Formula, Symmetry, System, Theory, Remark, Result
rhombohedral ZnAlSbTe, R3m, Si on the Al site (Si_{Al}), HSE06, further charges may be stable, transition level ε(+1/-1) measured from the VBM 1.67 eV; transition level ε(+1/-1) measured down from the CBM 0.38 eV
A-type Y2O3, P-3m1, "C on the O site (C_{O}), Wyck. 1a, frac. coords. 0 0 0, most defect-favoring growth limit", r²SCAN with HSE06 band edges, further charges may be stable, "formation energy (charge -2, Fermi level at VBM) 9.24 eV"
orthorhombic Zr3Fe2Si3 (021) surface, Cmcm, "outermost layer ZrFe, subsurface Si", r2SCAN, -, displacement of surface zirconium atoms away from the middle of the slab -0.16 angstrom; displacement of surface iron atoms away from the middle of the slab -0.08 angstrom
AlAs, -, vacancy–vacancy complex (v_{Al}–v_{As}), r2SCAN, v_Al can rearrange into a lower defect, "E_bind (v_{Al}⁰ + v_{As}⁺² ⇌ (v_{Al}-v_{As})⁺², positive = bound) 2.10 eV; E_bind (v_{Al}⁰ + v_{As}⁺¹ ⇌ (v_{Al}-v_{As})⁺¹, positive = bound) 2.04 eV; E_bind (v_{Al}⁻¹ + v_{As}⁺¹ ⇌ (v_{Al}-v_{As})⁰, positive = bound) 2.22 eV; E_bind (v_{Al}⁻³ + v_{As}⁺¹ ⇌ (v_{Al}-v_{As})⁻², positive = bound) 2.41 eV"
Rb2KHoF6, P21/c, "neutral K vacancy, K-rich", r2SCAN, -, defect formation enthalpy ΔHf 7.49 eV
monoclinic Ca5Si2O8(CO3), P2_1/c, "Al on the Si site (Al_{Si}), atomic position 4e: 0.44, 0.22, 0.37", r²SCAN with HSE06 band edges, further charges may be stable, emission linewidth at 300 K for electron capture by the 0 charge state 0.74 eV
Sc2O3, -, "Fe hopping between interstitial positions, bixbyite, q=+1, unpaired electrons: 3", RPA+ on r²SCAN's orbitals, this method missed its lab check, 3D migration barrier 1.29 eV
B1 CeN (111) surface, -, "outermost layer a half-occupied layer of N, subsurface Ce", r2SCAN, -, electron work function 3.46 eV
monteponite (CdO), -, "migration of the O vacancy, ion charge: -2, path: the easiest", HSE06 on a learned potential's paths, -, migration barrier 1.20 eV
polar orthorhombic HfO2, Pca2_1, vanadium on the Hf site, HSE06, -, emission linewidth at 300 K for electron capture by the 0 charge state 0.82 eV
Ni2GaO4, Fd-3m, -, r²SCAN+U, -, cell volume per atom 9.9 Å³/atom
Sr2CaMoO6, Pmmn, "(001) surface, ending in half a plane of O over 2 Sr, from the bulk band edges", r2SCAN, -, E_vac − E_CBM 3.59 eV
hexagonal diamond Si, P63/mmc, Si vacancy, DD-RSH-CAM, "In silicon so small a cell misses the pairing of the vacancy's bonds, so +1 comes out stable, which it isn't, and in r2SCAN the levels were 0.4 eV off", transition level ε(0/-1) measured from the VBM 0.42 eV; transition level ε(0/-1) measured down from the CBM 0.49 eV; transition level ε(-1/-2) measured from the VBM 0.70 eV; transition level ε(-1/-2) measured down from the CBM 0.21 eV
4H-SiC, -, F–Sc complex (F_{C}–Sc_{Si}), r2SCAN, -, "E_bind (F_{C}⁺³ + Sc_{Si}⁻¹ ⇌ (F_{C}-Sc_{Si})⁺², positive = bound) 2.81 eV; E_bind (F_{C}⁺² + Sc_{Si}⁻¹ ⇌ (F_{C}-Sc_{Si})⁺¹, positive = bound) 2.55 eV; E_bind (F_{C}⁺¹ + Sc_{Si}⁻¹ ⇌ (F_{C}-Sc_{Si})⁰, positive = bound) 1.96 eV; E_bind (F_{C}⁰ + Sc_{Si}⁻¹ ⇌ (F_{C}-Sc_{Si})⁻¹, positive = bound) 1.99 eV"
rhombohedral Tm6UO12, R-3, "Mg on the Tm site (Mg_{Tm}), in the growth limit that most favours this defect", r²SCAN with HSE06 band edges, -, defect formation energy E^f for a mid-gap Fermi level 1.31 eV
orthorhombic PtSnTe, Pca2_1, "O on the Te site (O_{Te}), in the growth limit that most favours this defect", r²SCAN with HSE06 band edges, -, defect formation energy E^f for a mid-gap Fermi level 2.62 eV